{"formula": "trigonal Sc₂Mg₁₂N₃", "sg": "P3̄m1, No. 164", "xc": "PBEsol", "shear modulus [GPa]": 31, "elastic modulus (E) [GPa]": 79}
{"formula": "tetragonal La₂Zn₃Ga₅", "sg": "P4̄m2, No. 115", "xc": "PBEsol", "shear modulus [GPa]": 47, "elastic modulus (E) [GPa]": 118}
{"formula": "rhombohedral Ir₂Si₃S₃", "sg": "R3̄, No. 148", "xc": "r2SCAN+rVV10", "shear modulus [GPa]": 95, "elastic modulus (E) [GPa]": 235}
{"formula": "trigonal TiNiSb₂", "sg": "P3̄m1, No. 164", "xc": "PBEsol", "shear modulus [GPa]": 54, "elastic modulus (E) [GPa]": 140}
{"formula": "monoclinic YCI", "sg": "C2/m, No. 12", "xc": "r2SCAN+D4", "shear modulus [GPa]": 15, "elastic modulus (E) [GPa]": 37}
{"formula": "AcAs", "sg": "Fm-3m", "xc": "r2SCAN", "shear modulus [GPa]": 41, "elastic modulus (E) [GPa]": 101}
{"formula": "orthorhombic AlNbO₃", "sg": "Pmn2₁, No. 31", "xc": "r2SCAN", "shear modulus [GPa]": 77, "elastic modulus (E) [GPa]": 199}
{"formula": "monoclinic Tl₃InSb₂Te₂Se₄", "sg": "P2/m, No. 10", "xc": "r2SCAN", "shear modulus [GPa]": 13, "elastic modulus (E) [GPa]": 34}
{"formula": "rhombohedral LiY₃MgAs₄", "sg": "R3m, No. 160", "xc": "r2SCAN+rVV10", "shear modulus [GPa]": 52, "elastic modulus (E) [GPa]": 126}
{"formula": "tetragonal LiGaGeSe₄", "sg": "I4̄, No. 82", "xc": "r2SCAN+rVV10", "shear modulus [GPa]": 19, "elastic modulus (E) [GPa]": 47}
{"formula": "tetragonal MgSiTeO₆", "sg": "P4₂nm, No. 102", "xc": "r2SCAN", "shear modulus [GPa]": 137, "elastic modulus (E) [GPa]": 340}
{"formula": "trigonal Re₂SiO₆", "sg": "P3̄1m, No. 162", "xc": "PBEsol", "shear modulus [GPa]": 205, "elastic modulus (E) [GPa]": 508}
{"formula": "trigonal Mg₄B₂O₃", "sg": "P3̄m1, No. 164", "xc": "r2SCAN", "shear modulus [GPa]": 121, "elastic modulus (E) [GPa]": 290}
{"formula": "tetragonal BaLa₂MnSe₅", "sg": "I4/mcm, No. 140", "xc": "r2SCAN", "shear modulus [GPa]": 25, "elastic modulus (E) [GPa]": 65}
{"formula": "monoclinic MgPtO₃", "sg": "C2/m, No. 12", "xc": "r2SCAN", "shear modulus [GPa]": 75, "elastic modulus (E) [GPa]": 194}
{"formula": "tetragonal MnCoIr₄Al₂", "sg": "P4/mmm, No. 123", "xc": "r2SCAN", "shear modulus [GPa]": 124, "elastic modulus (E) [GPa]": 319}
{"formula": "W2Re2CN", "sg": "P-6m2", "xc": "r2SCAN", "shear modulus [GPa]": 224, "elastic modulus (E) [GPa]": 567}
{"formula": "monoclinic MnPdPt₂O₆", "sg": "P2/m, No. 10", "xc": "r2SCAN+U", "shear modulus [GPa]": 74, "elastic modulus (E) [GPa]": 198}
{"formula": "trigonal KY₂CuO₄", "sg": "P3̄m1, No. 164", "xc": "r2SCAN+U", "shear modulus [GPa]": 41, "elastic modulus (E) [GPa]": 109}
{"formula": "Ca2Sc3N4", "sg": "R-3m", "xc": "PBEsol", "shear modulus [GPa]": 36, "elastic modulus (E) [GPa]": 96}
{"formula": "monoclinic SbAs₃O₆", "sg": "P2₁, No. 4", "xc": "r2SCAN", "shear modulus [GPa]": 13, "elastic modulus (E) [GPa]": 30}
{"formula": "rhombohedral AlBPN", "sg": "R3m, No. 160", "xc": "r2SCAN+rVV10", "shear modulus [GPa]": 128, "elastic modulus (E) [GPa]": 310}
{"formula": "tetragonal Ba₄NiO₅", "sg": "P4/nmm, No. 129", "xc": "r2SCAN+U", "shear modulus [GPa]": 39, "elastic modulus (E) [GPa]": 102}
{"formula": "orthorhombic ordered Ga₂Ge₀.₅Si₀.₅As₂", "sg": "Imm2, No. 44", "xc": "r2SCAN+rVV10", "shear modulus [GPa]": 50, "elastic modulus (E) [GPa]": 124}